1. alpha-aluminum(III) oxide, C_O–Mg_Al, charge -1, spin 1, about C1 symmetry, nucleus: C with 3 Al at 1.90 to 2.07 Å and 1 Mg at 2.20 Å, part of the defect and with the most spin: r²SCAN on HSE06 geometries (remark: in a test radical the isotropic part was over 25% off the all-electron value) isotropic HFCC for ¹³C 74.1 MHz, anisotropic ¹³C HFC A_aniso (A∥ = A_iso + 2A_aniso) -35.9 MHz
2. carbon (C) (Fd-3m, #227), point defect Be_C, charge -1, spin 1/2, about C3v symmetry, nucleus: C with 4 C at 1.53 to 1.55 Å, 4.02 Å from the atom with the most spin, mean of 3 alike: PBEsol on HSE06 geometries isotropic HFCC for ¹³C 5.72 MHz, anisotropic ¹³C HFC A_aniso (A∥ = A_iso + 2A_aniso) 2.92 MHz, Voronoi spin population of the atom 0.020 electrons
3. 4H-carborundum (P6_3mc, #186), defect pair of a F dopant on a C site and a vanadium dopant on a Si site, 4H polytype, charge 0, spin 1, on the hexagonal site of Si and the quasi-cubic site of C, about Cs symmetry, nucleus: C with 3 Si at 1.85 to 1.86 Å and 1 V at 1.99 Å, 1.99 Å from the atom with the most spin: PBEsol on HSE06 geometries isotropic HFCC for ¹³C -10.6 MHz, anisotropic ¹³C HFC A_aniso (A∥ = A_iso + 2A_aniso) -0.63 MHz, Voronoi spin population of the atom -0.010 electrons